Crystal; Symmetry; Case; Functional; Remark; Result
gallium(III) antimonide; -; vacancy-silicon pair (V_Sb–Si_Sb), C1-symmetric defect with net charge 0; HSE06 at r²SCAN's lattice; -; mean bond length d_Si–Ga from the defect Si to its 4 nearest Ga atoms (64-atom host supercell, 1×1×1 k-mesh) 2.430 Å
tantalum metal; #136; bound vacancy–carbon pair, minimum-energy Ta site, vacancies in thermal equilibrium, CH4 and H2 each at 1 bar, with no compound allowed to form; PBEsol on rescaled r²SCAN geometries; not checked against measurements; "log10 of the equilibrium concentration of dissolved C in atoms per host atom at 100 °C -33.6; log10 of the equilibrium concentration of dissolved C in atoms per host atom at 400 °C -16.5; log10 of the equilibrium concentration of dissolved C in atoms per host atom at 800 °C -8.3"
amorphous Ga-Zn oxide (Ga:Zn = 1:2); -; "O atom (bonded to 1 Ga and 3 Zn; 3.42 Å from the defect) at an O vacancy holding one H (charge +1; as H on metal; the missing O was bonded to 1 Ga and 2 Zn; nearest metals Ga at 1.7 Å, Zn at 1.9 Å, Zn at 3.3 Å, Zn at 3.3 Å and Ga at 3.3 Å)"; r2SCAN; "not checked against measurements; a learned potential made the glass; without the cell's charged background, about 0.2 eV higher per unit of positive charge; with the core hole its sign may differ"; "O 1s binding energy shift in the initial-state approximation, relative to the O mean in the pristine film 0.19 eV; initial-state O 1s core-level binding energy shift relative to the same atom in the defect-free structure -0.17 eV"
a-SiO2 on a-InGaZnO4 (model 2); -; "Si atom (bonded to 4 O at 1.60 to 1.80 Å; 3.3 Å from the defect's centre; 1.6 Å into the amorphous SiO2 from the interface) at an O vacancy with added H (charge +3; 0.3 Å into the amorphous InGaZnO4 from the interface) in a stack"; PBEsol ΔSCF on HSE06 geometries; "atoms' shifts narrowly missed their lab check; one small model of the interface; includes a wider rearrangement of the stack; atoms move off their sites; the passivant doesn't stay bonded at the defect; the frozen core made Si's shifts 12% too large in test molecules"; "ΔE_B(Si 2p) relative to the same atom in the defect-free system 1.43 eV; initial-state component of the Si 2p CLS vs. the same atom in the defect-free cell 1.32 eV; core-hole screening contribution to the Si 2p shift with respect to the same atom in the absence of the defect 0.11 eV"
an As vacancy near the interface of HfO2 on GaAs(110); -; 5.0 Å into the GaAs from interface 1, the upper (110) face of GaAs against HfO2, at a site bonded to 4 Ga, Fermi level at the VBM of GaAs, against grey As; r2SCAN; "one site in one model; not checked against measurements"; "formation energy (q = +3) 3.66 eV; formation energy (q = +2) 3.52 eV; formation energy (q = +1) 3.04 eV; formation energy (q = 0) 3.58 eV; formation energy (q = -1) 4.10 eV"
Si–O bond-breaking reaction between H2O and the organosilicate low-k model compound Si(CH3)(OH)2-OSiH3 in the aqueous phase; -; no-adduct direct mechanism, +1 explicit H2O, neat water; ωB97M-V/SMD//B3LYP-D4; this method missed its lab check; "electronic complexation energy (reactant complex minus separated reactants) -36.1 kJ mol⁻¹; electronic energy of the transition state relative to the separated reactants (Si-O forms, Si-O breaks and 2 H transfers) 78.3 kJ/mol; ΔE_elec of the product complex vs. separated reactants -16.3 kJ mol⁻¹"
gas-phase dissociative electron attachment e⁻ + ScEt2(OH) → ScEt2⁻ + OH; -; -; ωB97M-V//ωB97X-D3(BJ); not checked against measurements; thermochemical onset at 0 K 4.93 eV
amorphous Ga2O3; -; "O atom (bonded to 3 Ga; 3.65 Å from the defect) at interstitial H (charge -1; as a hydroxyl; nearest metals Ga at 2.5 Å, Ga at 2.5 Å, Ga at 2.7 Å, Ga at 3.2 Å and Ga at 3.2 Å)"; LAK on r²SCAN geometries; "such values missed their lab check; a learned potential made the glass; metals trap two of the electrons"; oxygen-17 quadrupolar coupling C_Q 4.89 MHz